{"formula": "Sn2HgHf9", "sg": "P4/mmm", "xc": "r2SCAN, for its lowest face", "surface formation energy per unit area [J/m²]": 1.63, "Φ [eV]": 4.16}